Computed values

With r²SCAN+rVV10, we obtain for MgAs$_2$F$_{12}$ [#2] an rms displacement of Mg along the a axis at 298 K of 0.102 angstrom, an rms displacement of Mg along the b axis at 298 K of 0.094 angstrom, a u$_{rms}$,∥c(Mg, 298 K) of 0.113 angstrom, an rms displacement of As along the a axis at 298 K of 0.101 angstrom, an rms displacement of As along the b axis at 298 K of 0.091 angstrom and a u$_{rms}$,∥c(As, 298 K) of 0.105 angstrom. Calculations on stillwellite-type BaBPO$_5$ with DFT (r2SCAN) yield a u$_{rms}$,∥c(O, 298 K) of 0.091 angstrom and a r.m.s. amplitude of thermal vibration of O transverse to the c-axis at T = 298 K of 0.103 angstrom. Calculations on CuCs$_2$F$_4$ [#64] with DFT (r2SCAN) yield an rms displacement of Cs along the a axis at 298 K of 0.124 angstrom, an rms displacement of Cs along the b axis at 298 K of 0.138 angstrom, a u$_{rms}$,∥c(Cs, 298 K) of 0.138 angstrom, an rms displacement of Cu along the a axis at 298 K of 0.110 angstrom, an rms displacement of Cu along the b axis at 298 K of 0.125 angstrom and a u$_{rms}$,∥c(Cu, 298 K) of 0.125 angstrom. With DFT (r2SCAN), we obtain for Sr3RuO6 [R-3] a u$_{rms}$,∥c(Sr, 298 K) of 0.097 angstrom, a r.m.s. amplitude of thermal vibration of Sr transverse to the c-axis at T = 298 K of 0.082 angstrom, a u$_{rms}$,∥c(Ru, 298 K) of 0.076 angstrom, a r.m.s. amplitude of thermal vibration of Ru transverse to the c-axis at T = 298 K of 0.066 angstrom, a u$_{rms}$,∥c(O, 298 K) of 0.101 angstrom and a r.m.s. amplitude of thermal vibration of O transverse to the c-axis at T = 298 K of 0.091 angstrom. With DFT (r2SCAN), we obtain for Ba2RhNbO6 [P63/mmc] a u$_{rms}$,∥c(Ba, 298 K) of 0.088 angstrom, a r.m.s. amplitude of thermal vibration of Ba transverse to the c-axis at T = 298 K of 0.079 angstrom, a u$_{rms}$,∥c(Rh, 298 K) of 0.051 angstrom, a r.m.s. amplitude of thermal vibration of Rh transverse to the c-axis at T = 298 K of 0.054 angstrom, a u$_{rms}$,∥c(Nb, 298 K) of 0.054 angstrom and a r.m.s. amplitude of thermal vibration of Nb transverse to the c-axis at T = 298 K of 0.055 angstrom. With DFT (r2SCAN), we obtain for La3Pd4Zn4 [Immm] an rms displacement of Zn along the a axis at 298 K of 0.125 angstrom, an rms displacement of Zn along the b axis at 298 K of 0.118 angstrom and a u$_{rms}$,∥c(Zn, 298 K) of 0.125 angstrom. Calculations on Ca$_4$BaTe$_5$ [#12] with r²SCAN+rVV10 yield an rms displacement of Te along the a axis at 298 K of 0.103 angstrom, an rms displacement of Te along the b axis at 298 K of 0.104 angstrom and a u$_{rms}$,∥c(Te, 298 K) of 0.103 angstrom. Calculations on Ba$_3$B$_6$O$_{13}$H$_2$ [#7] with DFT (r2SCAN) yield an rms displacement of B along the a axis at 298 K of 0.080 angstrom, an rms displacement of B along the b axis at 298 K of 0.081 angstrom, a u$_{rms}$,∥c(B, 298 K) of 0.085 angstrom, an rms displacement of O along the a axis at 298 K of 0.103 angstrom, an rms displacement of O along the b axis at 298 K of 0.093 angstrom and a u$_{rms}$,∥c(O, 298 K) of 0.100 angstrom. With DFT (r2SCAN), we obtain for CuMg$_2$Ba$_2$P$_3$ [#194] a u$_{rms}$,∥c(P, 298 K) of 0.090 angstrom and a r.m.s. amplitude of thermal vibration of P transverse to the c-axis at T = 298 K of 0.085 angstrom. Calculations on AlCaSr$_2$O$_4$F [#69] with DFT (r2SCAN) yield an rms displacement of Sr along the a axis at 298 K of 0.079 angstrom, an rms displacement of Sr along the b axis at 298 K of 0.083 angstrom, a u$_{rms}$,∥c(Sr, 298 K) of 0.079 angstrom, an rms displacement of Ca along the a axis at 298 K of 0.072 angstrom, an rms displacement of Ca along the b axis at 298 K of 0.085 angstrom and a u$_{rms}$,∥c(Ca, 298 K) of 0.082 angstrom. Calculations on HoVO4 [I41/a] with DFT (r2SCAN) yield a u$_{rms}$,∥c(Ho, 298 K) of 0.062 angstrom, a r.m.s. amplitude of thermal vibration of Ho transverse to the c-axis at T = 298 K of 0.066 angstrom, a u$_{rms}$,∥c(V, 298 K) of 0.069 angstrom, a r.m.s. amplitude of thermal vibration of V transverse to the c-axis at T = 298 K of 0.058 angstrom, a u$_{rms}$,∥c(O, 298 K) of 0.081 angstrom and a r.m.s. amplitude of thermal vibration of O transverse to the c-axis at T = 298 K of 0.081 angstrom. With DFT (r2SCAN), we obtain for β-Li2TiO3 [C2/c] an rms displacement of O along the a axis at 298 K of 0.072 angstrom, an rms displacement of O along the b axis at 298 K of 0.072 angstrom and a u$_{rms}$,∥c(O, 298 K) of 0.071 angstrom.